| formula | case | method | remark | result |
|---|---|---|---|---|
| amorphous multicomponent oxide with In, Ga and Zn cations in a mole ratio of 1:3:2 | O atom (bonded to 2 Ga and 1 Zn; 2.71 Å from the defect) at interstitial H (charge -1; as H on metal; nearest metals Ga at 1.8 Å, In at 1.9 Å, Ga at 3.1 Å, Ga at 3.3 Å and Ga at 3.3 Å) | r2SCAN | such values missed their lab check; a learned potential made the glass; usually not the lowest form at this charge; includes a lasting rearrangement of the glass; the sign means little, as η is near 1 | quadrupole coupling C_Q of ¹⁷O 3.90 MHz; field-gradient asymmetry η 0.99 |
| InGaZnO4 in the amorphous phase | O atom (bonded to 2 In and 2 Ga; 3.56 Å from the defect) at an O vacancy holding one H (charge -1; as H on metal; the missing O was bonded to 3 In and 1 Zn; nearest metals In at 2.1 Å, In at 2.1 Å, In at 2.4 Å, Zn at 2.4 Å and Zn at 3.0 Å) | r2SCAN | such values missed their lab check; a learned potential made the glass; it may ionize in a larger cell; metals trap two of the electrons, and in HSE06 such forms are almost never as stable as charge +1 | quadrupole coupling C_Q of ¹⁷O 1.77 MHz; field-gradient asymmetry η 0.63 |
| amorphous oxide of In and Ga in the atomic ratio 1:5 | O atom (bonded to 3 Ga; 2.67 Å from the defect) at an O vacancy (charge +2; the missing O was bonded to 3 Ga; nearest metals Ga at 2.2 Å, Ga at 2.3 Å, Ga at 2.3 Å, Ga at 3.4 Å and In at 3.4 Å) | LAK on r2SCAN geometries | such values missed their lab check; a learned potential made the glass | quadrupole coupling C_Q of ¹⁷O 5.55 MHz |
| amorphous multicomponent oxide with In, Ga and Zn cations in a mole ratio of 5:1:3 | O atom (bonded to 1 In, 1 Ga and 1 Zn; to 1 In and 2 Zn without the defect; 1.63 Å from the defect) at interstitial H (charge -1; as a hydroxyl; nearest metals Zn at 2.3 Å, In at 2.6 Å, Ga at 2.8 Å, In at 2.9 Å and Zn at 3.0 Å) | HSE06 on r2SCAN geometries | such values missed their lab check; a learned potential made the glass; it may ionize in a larger cell; metals trap two of the electrons, and in HSE06 such forms are almost never as stable as charge +1; the sign means little, as η is near 1 | quadrupole coupling C_Q of ¹⁷O 2.38 MHz |
| amorphous oxide of Ga and Zn in the atomic ratio 1:2 | O atom (bonded to 1 Ga and 3 Zn at 1.86 to 2.16 Å) (the lower in coupling of 2 such), non-defective cell, melt-quench realization 4 | HSE06 on r2SCAN geometries | such values missed their lab check; a learned potential made the glass | quadrupole coupling C_Q of ¹⁷O -3.60 MHz |
| amorphous In-Ga-Zn oxide (In:Ga:Zn = 3:2:1) | O atom (bonded to 2 In and 1 Ga; 3.09 Å from the defect) at an O vacancy holding one H (charge -1; as H on metal; the missing O was bonded to 2 In and 2 Ga; nearest metals Ga at 1.7 Å, Ga at 1.9 Å, In at 2.9 Å, In at 3.4 Å and In at 3.4 Å) | HSE06 on r2SCAN geometries | such values missed their lab check; a learned potential made the glass; it may ionize in a larger cell; metals trap two of the electrons, and in HSE06 such forms are almost never as stable as charge +1; includes a lasting rearrangement of the glass | quadrupole coupling C_Q of ¹⁷O 4.90 MHz |
| amorphous oxide of In and Zn in the atomic ratio 2:1 | O atom (bonded to 3 In and 1 Zn; 2.90 Å from the defect) at an O vacancy (charge 0; the missing O was bonded to 3 In; nearest metals In at 1.7 Å, In at 2.3 Å, In at 2.5 Å, In at 3.0 Å and In at 3.2 Å) | LAK on r2SCAN geometries | such values missed their lab check; a learned potential made the glass; the structure isn't a minimum in HSE06 | quadrupole coupling C_Q of ¹⁷O 2.84 MHz |
| amorphous multicomponent oxide with In, Ga and Zn cations in a mole ratio of 1:4:1 | O atom (bonded to 1 In, 2 Ga and 1 Zn; 2.57 Å from the defect) at an O vacancy holding one H (charge +1; as H on metal; the missing O was bonded to 1 In, 2 Ga and 1 Zn; nearest metals Ga at 1.8 Å, Zn at 2.1 Å, Ga at 2.3 Å, In at 2.4 Å and Ga at 3.5 Å) | LAK on r2SCAN geometries | such values missed their lab check; a learned potential made the glass | quadrupole coupling C_Q of ¹⁷O 1.67 MHz |
| amorphous oxide of In and Zn in the atomic ratio 1:5 | O atom (bonded to 1 In and 3 Zn; 2.56 Å from the defect) at interstitial H (charge -1; as H on metal; nearest metals Zn at 1.6 Å, In at 1.9 Å, Zn at 2.2 Å, Zn at 3.1 Å and In at 3.2 Å) | LAK on r2SCAN geometries | such values missed their lab check; a learned potential made the glass; usually not the lowest form at this charge; includes a lasting rearrangement of the glass | quadrupole coupling C_Q of ¹⁷O 1.63 MHz |
| amorphous multicomponent oxide with In, Ga and Zn cations in a mole ratio of 2:1:2 | O atom (bonded to 2 In and 1 Zn at 1.90 to 2.04 Å), non-defective cell, melt-quench realization 6 | HSE06 on r2SCAN geometries | such values missed their lab check; a learned potential made the glass | quadrupole coupling C_Q of ¹⁷O 4.54 MHz |
| amorphous oxide of In and Zn in the atomic ratio 5:1 | O atom (bonded to 3 In; to 4 In without the defect; 2.88 Å from the defect) at an O vacancy holding two H (charge 0; as two H on metals; the missing O was bonded to 2 In and 1 Zn; nearest metals Zn at 2.0 Å, In at 2.2 Å, In at 2.5 Å, Zn at 2.7 Å and In at 3.5 Å) | r2SCAN | such values missed their lab check; a learned potential made the glass; includes a lasting rearrangement of the glass | quadrupole coupling C_Q of ¹⁷O 3.03 MHz; field-gradient asymmetry η 0.46 |
| amorphous In2O3 | O atom (bonded to 4 In; 3.82 Å from the defect) at interstitial H (charge -1; as a hydroxyl; nearest metals In at 2.6 Å, In at 2.7 Å, In at 2.7 Å, In at 2.9 Å and In at 2.9 Å) | r2SCAN | such values missed their lab check; a learned potential made the glass; metals trap two of the electrons, and in HSE06 such forms are almost never as stable as charge +1; includes a lasting rearrangement of the glass | quadrupole coupling C_Q of ¹⁷O -1.32 MHz; field-gradient asymmetry η 0.79 |